At the r2SCAN+rVV10 level, SiH3 adsorbed on the α-cristobalite SiO2 (101) surface (4.9 single silanols nm⁻²) (molecularly adsorbed at 0.61 per nm²) shows a slab deformation energy of 0.00 eV, a ΔE_def of the adsorbate of 0.00 eV, an interaction energy of the strained adsorbate and surface in the distortion/interaction analysis of -0.21 eV, a non-local dispersion part of the adsorption energy of -0.12 eV, a ΔZPE of adsorption of 0.03 eV and a highest harmonic wavenumber of the adsorbate of 2242 cm-1.
According to r2SCAN+rVV10, SiH4 adsorbed on Si(111), with one OH on each top Si atom (coverage 0.87 per nm², intact) (remark: an idealized termination) has a slab deformation energy of 0.01 eV, a ΔE_def of the adsorbate of 0.00 eV, an interaction energy of the strained adsorbate and surface in the distortion/interaction analysis of -0.21 eV, a non-local dispersion part of the adsorption energy of -0.11 eV, a ΔZPE of adsorption of 0.04 eV and a highest harmonic wavenumber of the adsorbate of 2249 cm-1.